Simulation summary

With r2SCAN with HSE06's shift, we obtain for amorphous Ge9Se80S11 (remark: a learned potential made the glass) a refractive index n at λ = 1550 nm of 2.497.

With r2SCAN with HSE06's shift, we obtain for amorphous germanium-arsenic-selenium-sulfur (30 at.% Ge, 13 at.% As, 26 at.% Se and 31 at.% S) (remark: a learned potential made the glass) a refractive index n at λ = 1550 nm of 2.596.

With r2SCAN with HSE06's shift, we obtain for amorphous antimony-tellurium (42 at.% Sb and 58 at.% Te) (remark: a learned potential made the glass) a refractive index n at λ = 1550 nm of 4.923.

With r2SCAN with HSE06's shift, we obtain for amorphous indium-antimony-tellurium (14 at.% In, 33 at.% Sb and 53 at.% Te) (remark: a learned potential made the glass) a refractive index n at λ = 1550 nm of 4.916.

Calculations on amorphous germanium-antimony-tellurium (11 at.% Ge, 51 at.% Sb and 38 at.% Te) with r2SCAN with HSE06's shift (remark: a learned potential made the glass) yield a refractive index n at λ = 1550 nm of 5.899.

Calculations on amorphous Ga23Ge10Se54S13 with r2SCAN with HSE06's shift (remark: a learned potential made the glass) yield a refractive index n at λ = 1550 nm of 2.487.

Calculations on amorphous antimony-tellurium (34 at.% Sb and 66 at.% Te) with r2SCAN with HSE06's shift (remark: a learned potential made the glass) yield a refractive index n at λ = 1550 nm of 5.116.

Calculations on amorphous Ge36As27P7Te30 with r2SCAN with HSE06's shift (remark: a learned potential made the glass) yield a refractive index n at λ = 1550 nm of 4.464.

With r2SCAN with HSE06's shift, we obtain for amorphous germanium-antimony-tellurium (39 at.% Ge, 28 at.% Sb and 33 at.% Te) (remark: a learned potential made the glass) a refractive index n at λ = 1550 nm of 5.224.

Calculations on amorphous germanium-arsenic-tellurium (25 at.% Ge, 15 at.% As and 60 at.% Te) with r2SCAN with HSE06's shift (remark: a learned potential made the glass) yield a refractive index n at λ = 1550 nm of 4.204.

With r2SCAN with HSE06's shift, we obtain for amorphous antimony-tellurium-selenium (5 at.% Sb, 8 at.% Te and 87 at.% Se) (remark: a learned potential made the glass) a refractive index n at λ = 1550 nm of 3.248.

With r2SCAN with HSE06's shift, we obtain for amorphous germanium-arsenic-selenium (17 at.% Ge, 7 at.% As and 76 at.% Se) (remark: a learned potential made the glass) a refractive index n at λ = 1550 nm of 2.496.

Calculations on amorphous germanium-sulfur (49 at.% Ge and 51 at.% S) with r2SCAN with HSE06's shift (remark: a learned potential made the glass) yield a refractive index n at λ = 1550 nm of 3.155.

With r2SCAN with HSE06's shift, we obtain for amorphous germanium-tellurium-selenium (16 at.% Ge, 63 at.% Te and 21 at.% Se) (remark: a learned potential made the glass) a refractive index n at λ = 1550 nm of 4.054.

Calculations on amorphous germanium-arsenic-sulfur (8 at.% Ge, 12 at.% As and 80 at.% S) with r2SCAN with HSE06's shift (remark: a learned potential made the glass) yield a refractive index n at λ = 1550 nm of 2.152.

Calculations on amorphous germanium-tellurium-selenium (8 at.% Ge, 27 at.% Te and 65 at.% Se) with r2SCAN with HSE06's shift (remark: a learned potential made the glass) yield a refractive index n at λ = 1550 nm of 3.136.

With r2SCAN with HSE06's shift, we obtain for amorphous germanium-sulfur (28 at.% Ge and 72 at.% S) (remark: a learned potential made the glass) a refractive index n at λ = 1550 nm of 2.013.

Calculations on amorphous Sn8Ge6Te86 with r2SCAN with HSE06's shift (remark: a learned potential made the glass) yield a refractive index n at λ = 1550 nm of 5.040.

Calculations on amorphous gallium-arsenic-selenium (5 at.% Ga, 24 at.% As and 71 at.% Se) with r2SCAN with HSE06's shift (remark: a learned potential made the glass) yield a refractive index n at λ = 1550 nm of 2.841.

Calculations on amorphous germanium-arsenic-tellurium (6 at.% Ge, 22 at.% As and 72 at.% Te) with r2SCAN with HSE06's shift (remark: a learned potential made the glass) yield a refractive index n at λ = 1550 nm of 4.443.

Calculations on amorphous germanium-antimony-selenium (34 at.% Ge, 34 at.% Sb and 32 at.% Se) with r2SCAN with HSE06's shift (remark: a learned potential made the glass) yield a refractive index n at λ = 1550 nm of 4.799.

With r2SCAN with HSE06's shift, we obtain for amorphous germanium-selenium-sulfur (14 at.% Ge, 65 at.% Se and 21 at.% S) (remark: a learned potential made the glass) a refractive index n at λ = 1550 nm of 2.370.

With r2SCAN with HSE06's shift, we obtain for amorphous antimony-tellurium-selenium (57 at.% Sb, 13 at.% Te and 30 at.% Se) (remark: a learned potential made the glass) a refractive index n at λ = 1550 nm of 4.767.

With r2SCAN with HSE06's shift, we obtain for amorphous Ge44Sb14Se29Te13 (remark: a learned potential made the glass) a refractive index n at λ = 1550 nm of 4.277.

With r2SCAN with HSE06's shift, we obtain for amorphous gallium-germanium-antimony-tellurium (8 at.% Ga, 13 at.% Ge, 48 at.% Sb and 31 at.% Te) (remark: a learned potential made the glass) a refractive index n at λ = 1550 nm of 5.349.

With r2SCAN with HSE06's shift, we obtain for amorphous germanium-antimony-sulfur (21 at.% Ge, 29 at.% Sb and 50 at.% S) (remark: a learned potential made the glass) a refractive index n at λ = 1550 nm of 3.104.

With r2SCAN with HSE06's shift, we obtain for amorphous germanium-silicon-selenium (7 at.% Ge, 10 at.% Si and 83 at.% Se) (remark: a learned potential made the glass) a refractive index n at λ = 1550 nm of 2.376.

With r2SCAN with HSE06's shift, we obtain for amorphous gallium-arsenic-selenium-sulfur (21 at.% Ga, 43 at.% As, 9 at.% Se and 27 at.% S) (remark: a learned potential made the glass) a refractive index n at λ = 1550 nm of 2.891.

With r2SCAN with HSE06's shift, we obtain for amorphous indium-germanium-tellurium-selenium (5 at.% In, 8 at.% Ge, 69 at.% Te and 18 at.% Se) (remark: a learned potential made the glass) a refractive index n at λ = 1550 nm of 4.274.

Calculations on amorphous germanium-arsenic-selenium (26 at.% Ge, 36 at.% As and 38 at.% Se) with r2SCAN with HSE06's shift (remark: a learned potential made the glass) yield a refractive index n at λ = 1550 nm of 3.167.

With r2SCAN with HSE06's shift, we obtain for amorphous germanium-arsenic-selenium (27 at.% Ge, 39 at.% As and 34 at.% Se) (remark: a learned potential made the glass) a refractive index n at λ = 1550 nm of 3.403.

With r2SCAN with HSE06's shift, we obtain for amorphous germanium-arsenic-selenium (19 at.% Ge, 40 at.% As and 41 at.% Se) (remark: a learned potential made the glass) a refractive index n at λ = 1550 nm of 3.011.